DFT results

Formula, Symmetry, Method, Remark, net spin moment [μ_B/atom]
BaPtIn2, Cmcm, PBE, -, 0.0
Zn2BaGeAs, I4mm, r2SCAN+rVV10, -, 0.0
NiFeO5As, C2/c, PBE+U, -, 0.0
Rh3Mn2As, P-3m1, r2SCAN, -, 1.7
Zn4MgPr, F-43m, r2SCAN, 4f moments left out, 0.0
K2Lu5Au3O10, R-3m, r2SCAN+rVV10, -, 0.0
Ni2Li11N5, P1, r2SCAN, -, 0.0
Na2PtTe, Cmcm, rev-vdW-DF2, -, 0.0